crystal	space group	system	theory	typical Sc–Sc nearest-neighbor distance [angstrom]	typical d_NN(Sc→Al) [angstrom]	typical Al–Al nearest-neighbor distance [angstrom]
ScAl3	Pm-3m	random distribution of Sc on the Al sublattice, 4% of Al sites, equivalent to 2.9 per 100 total lattice sites	DFT (PBEsol)	3.82	2.87	2.88
ScAl2	Fd-3m	random distribution of Al on the Sc sublattice, 18% of Sc sites, equivalent to 5.9 per 100 total lattice sites	DFT (PBEsol)	3.26	3.05	2.64